First-principles data

compound & space group & functional & bulk modulus K [GPa] \\
\hline
Y$_{2}$CuTe & Cmcm & r2SCAN & 66 \\
Mg$_{3}$V$_{4}$(PO$_{4}$)$_{6}$ & P-1 & r2SCAN+U & 131 \\
double perovskite La$_{2}$MgZrO$_{6}$ & - & r2SCAN+rVV10 & 153 \\
CsBa$_{2}$Cr$_{2}$F$_{11}$ & I4/mmm & r2SCAN+U & 43 \\
Y$_{4}$Al$_{2}$O & I4/mmm & r2SCAN & 71 \\
Sc$_{5}$Hf$_{5}$Ge$_{6}$ & Amm2 & r2SCAN & 117 \\
Sc$_{5}$Ga$_{2}$O$_{2}$ & Imma & r2SCAN & 95 \\
Hf$_{4}$SiN$_{3}$ & P6$_{3}$/mmc & PBEsol & 227 \\
SrLu$_{2}$S$_{4}$ & Pnma & r2SCAN & 70 \\
CsNb$_{4}$O$_{5}$F & P4/mmm & r2SCAN & 152 \\
Sc$_{2}$BiSe & P6$_{3}$/mmc & r2SCAN & 72 \\
Ba$_{2}$MgIr$_{4}$Ge$_{4}$ & Cmcm & r2SCAN+rVV10 & 117 \\
BaSr$_{2}$OsO$_{6}$(O$_{2}$) & P2/m & r2SCAN & 88 \\
Dy3CrO6 & R-3 & r2SCAN+U & 166 \\
Cs$_{3}$MnBr$_{5}$ & I4/mcm & r2SCAN & 11 \\
SrMgCl$_{4}$ & I4$_{1}$/a & r2SCAN & 35 \\